First-principles data

Experiment gives MgAl2O4 (Fd-3m) a refractive index of 1.72 (cubic spinel, ceramic). Within r²SCAN, of the electrons alone, at long wavelengths, magnesium aluminate spinel is found to have a double refraction of 0.000 and a refractive index n of 1.704.
CdAlSbTe in R3m was studied in HSE06+D3, of the electrons alone, at long wavelengths, where its double refraction equals 0.052 and its refractive index n equals 2.914.
Within r²SCANh, of the electrons alone, at long wavelengths, ordered Mg0.25Zn0.75Te in I-42m is found to have a double refraction of 0.001 and a refractive index n of 2.577.
Mg2HgSe3 in Cc was studied in r²SCANh, of the electrons alone, at long wavelengths, where its double refraction equals 0.034 and its refractive index n equals 2.313.
Within r²SCANh, of the electrons alone, at long wavelengths, CaCd3O4 in Cmmm is found to have a double refraction of 0.012 and a refractive index n of 2.157.
Zn3TeSe2 in Cc was studied in r²SCANh, of the electrons alone, at long wavelengths, where its double refraction equals 0.004 and its refractive index n equals 2.561.
Li2Ga7 in R3m was studied in r²SCAN, of the electrons alone, at long wavelengths, where its double refraction equals 0.235 and its refractive index n equals 5.094.
LuAM (LuAM) was studied in r²SCAN0, of the electrons alone, at long wavelengths, where its double refraction equals 0.029 and its refractive index n equals 1.796.
BaAl4O7 in C2/c was studied in r²SCAN, of the electrons alone, at long wavelengths, where its double refraction equals 0.035 and its refractive index n equals 1.650.
strontium indium sulfide in Fddd was studied in r²SCANh, of the electrons alone, at long wavelengths, where its double refraction equals 0.245 and its refractive index n equals 2.207.
alpha-zinc pyrovanadate in C2/c was studied in r²SCAN, of the electrons alone, at long wavelengths, where its double refraction equals 0.058 and its refractive index n equals 2.037.
Within r²SCAN, of the electrons alone, at long wavelengths, Cd5OS4 in I-4 is found to have a double refraction of 0.005 and a refractive index n of 2.389.
Within HSE06, of the electrons alone, at long wavelengths, lanthanum diarsenide in P2_1/c is found to have a double refraction of 0.305 and a refractive index n of 3.890.
Experiment gives CaSnSiO5 (C2/c) a refractive index of 1.784 (malayaite, at 589 nm, single value given for biaxial mineral). CaSnSiO5 in C2/c was studied in r²SCANh, of the electrons alone, at long wavelengths, where its double refraction equals 0.046 and its refractive index n equals 1.761.
BaZr6O13 in P-1 was studied in r²SCANh, of the electrons alone, at long wavelengths, where its double refraction equals 0.068 and its refractive index n equals 2.018.
Within r²SCAN, of the electrons alone, at long wavelengths, BaAu2GeSe4 in I222 is found to have a double refraction of 0.357 and a refractive index n of 2.718.